triclinic C₇H₈CuN₄S₂ (P1̄); HSE06; calculated band gap E_g 2.24 eV
tetragonal Ca₂Ni₃CuGe₄ (P4̄m2); r2SCAN; ε_2^inter(0.5 eV) 86; ε_2^inter(0.75 eV) 45; ε_2^inter(1 eV) 30; ε_2^inter(1.25 eV) 21; ε_2^inter(1.5 eV) 17; ε_2^inter(2 eV) 10
rhombohedral LaIr₃Si₇ (R3̄c); r2SCAN; band gap pressure coefficient -8.4 meV/GPa; calculated volumetric deformation potential of the energy gap 1.51 eV; calculated hydrostatic deformation potential of the lowest direct gap (dE/d ln V) 0.85 eV; bulk modulus B 180 GPa
tetragonal Ca₂NiRh₃Ga₄ (P4̄m2); r2SCAN; Ca 3d projected DOS at the Fermi level (states/eV per Ca atom) 0.23; Ni 3d projected DOS at the Fermi level (states/eV per Ni atom) 0.26; Rh 4d projected DOS at the Fermi level (states/eV per Rh atom) 0.36; Ga 4s projected DOS at the Fermi level (states/eV per Ga atom) 0.055; Ga 4p projected DOS at the Fermi level (states/eV per Ga atom) 0.34
trigonal RbLaCdCl₆ (P3̄1c); r2SCAN+rVV10; avg. Bader vol. (Rb) 29.1 Å³; avg. Bader vol. (La) 21.0 Å³; avg. Bader vol. (Cd) 15.9 Å³; avg. Bader vol. (Cl) 36.2 Å³
orthorhombic BaNdFe₂O₅ (Pmma); r2SCAN+U; C44 47.9 GPa; C55 45.8 GPa; C66 106 GPa
tetragonal La₂ScRh₄Sb₃ (P4̄m2); r2SCAN; La 5d orbital occupancy per atom 2.1; band center ε_5d − E_F of occupied La states -2.40 eV; La 4f orbital occupancy per atom 0.2; band center ε_4f − E_F of occupied La states -1.83 eV; Sc 3d orbital occupancy per atom 1.8; band center ε_3d − E_F of occupied Sc states -2.26 eV
monoclinic K(HF)(H₂PO₄) (P2₁/c); r2SCAN; C44 14.3 GPa; C55 12.5 GPa; C66 11.8 GPa; C15 -4.0 GPa; C25 -7.9 GPa; C35 1.8 GPa